Simulation summary

compound & symmetry & system & method & remark & E − E(P2/m ordering) [meV per atom] \\
\hline
C4 Cr2 Nb1 Ta1 & Imma, no. 74 & Imma order with 46% unlike pairs & optPBE-vdW & doubtful: it includes the strain energy of another functional's geometry & 14.21 \\
Y4AsSb2Se & Imma & Imma order with 62% unlike pairs & DFT-HSE06 & doubtful: it includes the strain energy of another functional's geometry & 20.47 \\
Ba2 Cd1 Sr1 Te4 & Imma, no. 74 & Imma order with 46% unlike pairs & DFT-HSE06 & - & 0.111 \\
ordered GaSe₀.₅S₀.₅ & P2₁/m, no. 11 & - & PBEsol+D3(BJ) & doubtful: it includes the strain energy of another functional's geometry & 3.503 \\
Sc1 Se4 Tl2 Y1 & P1, no. 1 & - & SOGGA11 & doubtful: it includes the strain energy of another functional's geometry & -1.782 \\